Within r2SCAN+rVV10 on r2SCAN geometries, one impact of a neutral 25 eV Ar atom on aminated monoclinic HfO2(001) with 3.8 bridging NH2 per 100 Å² and 3.8 bridging OH per 100 Å² (incident along the normal, aimed at a point 0.1 Å from the highest Hf atom, on a line that passes 1.90 Å from H 1.2 Å above the top and 1.82 Å from N 0.4 Å above the top, slab at 0 K, at the moment of the greatest force on the projectile) (remark: not checked against measurements; one trajectory, not a mean) is found to have a P.E. w.r.t. the resting slab and a non-interacting projectile of 18.77 eV.